DFT results

Q: What does DFT (PBEsol) give for a (11-20)-oriented InAuTe2 surface (P3m1, No. 156) (6.8 Å slab)?
A: The theoretical smallest direct gap is 0.660 eV.

Q: What does DFT (PBEsol) give for a (001)-oriented Sn2AgLi2 surface (I4_1/amd, No. 141) (9.9 Å slab)?
A: The work function is 4.03 eV.

Task: estimate the PBE+D3(BJ) result for ReMoS2Se2 (P2_1/m, No. 11).
Answer: density of states within about 0.4 eV of the Fermi level 0.404 states/eV per atom

Task: estimate the DFT (PBE) result for SiGe5N8 (I-4).
Answer: volume 11.3 Å³ per atom

Task: estimate the DFT-LDA result for Hg2SeTe (P3m1).
Answer: volume 30.6 Å³ per atom

Q: What does revPBE give for Cd4Se3S (Pm-3m, No. 221) (remark: doubtful: it includes the strain energy of another functional's geometry)?
A: The formation energy is -0.44 eV per atom.

Task: estimate the DFT-LDA result for a (100)-oriented MnCaSi surface (P4/nmm, No. 129) (3.9 Å slab).
Answer: work function 3.03 eV

Q: What does DFT (PBEsol) give for a (11-20)-oriented AlMg4Sb surface (R-3m, No. 166) (7.0 Å slab)?
A: The work function is 3.94 eV.

Task: estimate the DFT (r2SCAN) result for a (11-20)-oriented GaInTe2 surface (R-3m, No. 166) (8.5 Å slab).
Answer: density of states within about 0.2 eV of the Fermi level 0.353 states/eV per atom

Q: What does SevenNet-l3i5 (machine-learned potential) give for rock salt NaBr?
A: The longitudinal speed of sound in a polycrystal is 3.253 km/s, the transverse speed of sound in a polycrystal is 1.813 km/s and the elastic Debye temperature is 199.0 K.
When it is measured, the longitudinal speed of sound is 3.355 km/s (rock salt, 295 K, Hill average of single-crystal elastic constants, ultrasonic pulse), the transverse speed of sound is 1.912 km/s (NaCl structure, polycrystal, derived from elastic constants and density, VRH average) and the Debye temperature is 224 K (calorimetric, from low-temperature T^3 dependence).

Q: What does DFT (PBEsol) give for PbGe3Te4 (Cm)?
A: The lattice constant a is 12.16 Å, the lattice constant b is 8.543 Å and the lattice constant c is 4.303 Å.

Task: estimate the DFT-LDA result for a (111)-oriented Fe surface (Fm-3m, No. 225) (7.9 Å slab) (remark: doubtful).
Answer: density of states within about 0.2 eV of the Fermi level 2.231 states/eV per atom

Q: What does hybrid DFT (HSE06) give for a neutral F interstitial in Li3Cl2Br (P3m1) (36-atom cell) (remark: doubtful)?
A: The net spin moment of the cell is 0.000 μB and the largest spin moment on one atom is 0.001 μB.

Q: What does PBE0@PBE give for a (110)-oriented SiO2 surface (I-4, No. 82) (18.8 Å slab)?
A: The theoretical band gap is 6.43 eV.
As measured, bulk SiO2 (phase not stated) has a band gap of 9.0 eV (indirect).

Q: What does DFT (PBEsol) give for neutral fluorine in an interstitial position (F_i) in zinc blende CuI (32 atoms/cell)?
A: The largest shift of a host atom is 0.267 Å.

Q: What does DFT (r2SCAN) give for the (0001) surface of C40 TaSi2 (P6422) (4.4 Å film) (remark: doubtful: it includes the strain energy of another functional's geometry)?
A: The surface energy is 2.31 J/m².